Compound & Functional & Remark & Result \\
\hline
Fm$\bar{3}$m Al (111) on top of P4$_{2}$/mnm MgF$_{2}$ (100) & r²SCAN+rVV10 with HSE06 band edges & this method failed a lab check: a barrier's change between two metals on one substrate & Schottky barrier Φ$_{n}$ 2.13 eV; Schottky barrier Φ$_{p}$ 7.50 eV \\
Cmcm NbB(001) on P-3c1 Mg4Ta2O9(0001) & r²SCAN+rVV10 with HSE06 band edges & this method failed a lab check: a barrier's change between two metals on one substrate & Schottky barrier Φ$_{n}$ 1.55 eV; Schottky barrier Φ$_{p}$ 4.34 eV \\
Pm$\bar{3}$m CoAl (110) on top of Fm$\bar{3}$m BaO (100) & r²SCAN+rVV10 with HSE06 band edges & this method failed a lab check: a barrier's change between two metals on one substrate & Schottky barrier Φ$_{n}$ 2.35 eV; Schottky barrier Φ$_{p}$ 0.873 eV \\
amorphous Ta$_{0.6}$Zr$_{0.4}$O$_{2.3}$/GaN insulator-semiconductor interface & r²SCAN with hybrid band edges & a learned potential made the glass; this method failed a lab check: barrier for electrons & conduction band offset of the insulator with respect to the semiconductor 1.30 eV \\
Sc$_{5}$Si$_{3}$/SiGe (100) Schottky junction & r²SCAN with HSE06 band edges & - & Schottky barrier Φ$_{n}$ 0.347 eV; Schottky barrier Φ$_{p}$ 0.687 eV \\
Fm$\bar{3}$m ZrC (100) on top of P$\bar{4}$m2 Ga$_{2}$AsP (100) [zincblende (110)] & r²SCAN+rVV10 with HSE06 band edges & this method failed a lab check: a barrier's change between two metals on one substrate & Schottky barrier Φ$_{n}$ 0.360 eV; Schottky barrier Φ$_{p}$ 1.40 eV \\
monolayer TiS$_{3}$ on a Ni (110) electrode & r²SCAN+rVV10 with HSE06 band edges & the sheet didn't stay whole; this method failed a lab check: a barrier's change between two contacts, against spectra & Schottky barrier Φ$_{n}$ 0.253 eV; Schottky barrier Φ$_{p}$ 0.862 eV \\
Fm$\bar{3}$m AcH$_{2}$ (111) on top of P2$_{1}$/c Ba$_{2}$Bi$_{2}$O$_{5}$ (10$\bar{1}$) & r²SCAN+rVV10 with HSE06 band edges & this method failed a lab check: a barrier's change between two metals on one substrate & Schottky barrier Φ$_{n}$ -0.233 eV; Schottky barrier Φ$_{p}$ 2.96 eV \\
Fm-3m TiN(100) on Pm-3m CsCl(100), fit 2 & r²SCAN+rVV10 with HSE06 band edges & this method failed a lab check: a barrier's change between two metals on one substrate & Schottky barrier Φ$_{n}$ 1.16 eV; Schottky barrier Φ$_{p}$ 5.43 eV \\
Pm$\bar{3}$m LaZn (110) on top of P4mm BaTiO$_{3}$ (100) & r²SCAN+rVV10 with HSE06 band edges & this method failed a lab check: a barrier's change between two metals on one substrate & Schottky barrier Φ$_{n}$ 0.0550 eV; Schottky barrier Φ$_{p}$ 3.23 eV \\
Pm$\bar{3}$m ScPt$_{3}$ (100) on top of Fm$\bar{3}$m RbF (100) & r²SCAN+rVV10 with HSE06 band edges & this method failed a lab check: a barrier's change between two metals on one substrate & Schottky barrier Φ$_{n}$ 0.487 eV; Schottky barrier Φ$_{p}$ 7.25 eV \\
TiAl (101)/Sr-terminated orthorhombic perovskite-structured SrHfO$_{3}$ (101) stack & r²SCAN+rVV10 with HSE06 band edges & - & Schottky barrier Φ$_{n}$ 1.58 eV \\
Fm$\bar{3}$m Pd (100) on top of C2/c Y$_{2}$GeO$_{5}$ (20$\bar{1}$) & r²SCAN+rVV10 with HSE06 band edges & this method failed a lab check: a barrier's change between two metals on one substrate & Schottky barrier Φ$_{n}$ 2.51 eV; Schottky barrier Φ$_{p}$ 3.35 eV \\
Cmcm Zr$_{3}$AlN (001) on top of I$\bar{4}$2m Cu$_{2}$ZnSiTe$_{4}$ (001) & r²SCAN+rVV10 with HSE06 band edges & this method failed a lab check: a barrier's change between two metals on one substrate & Schottky barrier Φ$_{n}$ 0.635 eV; Schottky barrier Φ$_{p}$ 0.243 eV \\
Fm-3m HfN(100) on I-42d AgInTe2(001) & r²SCAN+rVV10 with HSE06 band edges & this method failed a lab check: a barrier's change between two metals on one substrate & Schottky barrier Φ$_{n}$ 0.755 eV; Schottky barrier Φ$_{p}$ 0.0414 eV \\
Fm-3m Ag(110) on P-43m Cu3NbS4(110), fit 3 & r²SCAN+rVV10 with HSE06 band edges & this method failed a lab check: a barrier's change between two metals on one substrate & Schottky barrier Φ$_{n}$ 1.06 eV; Schottky barrier Φ$_{p}$ 1.52 eV \\